{"formula": "a-Zr0.9Al0.1O1.3N0.433", "xc": "r2SCAN+rVV10", "remark": "a learned potential made the glass; this method failed its lab check; its conductivities tend to be low", "κAF at 300 K [W m-1 K-1]": 1.03, "thermal diffusivity α at 300 K [mm²/s]": 0.419}
{"formula": "a-La0.62Hf0.38O1.449N0.161", "xc": "r2SCAN+rVV10", "remark": "a learned potential made the glass; this method failed its lab check; its conductivities tend to be low", "κAF at 300 K [W m-1 K-1]": 0.747, "thermal diffusivity α at 300 K [mm²/s]": 0.341}